tungsten carbide (space group P-6m2, hexagonal), unsupported Ø 1.54 nm nanowire with [2-1-10] axial orientation, made, 52 atoms per repeat, as W26C26 | RPBE on rescaled r2SCAN geometries (remark: functionals differ widely on its moments; its moments gain little, and may vanish with more k-points; another spin state competes) | algebraically smallest magnetic moment on any atom (largest moment defined as positive) -0.02 μB | Σμ_i over all atoms in the 52-atom cell 0.17 μB